Computed values

With rVV10, we obtain for ZrSnS3Te (space group P3m1) a density of electronic states g(E) within roughly 0.2 eV on either side of the Fermi level of 0.391 states/eV per atom.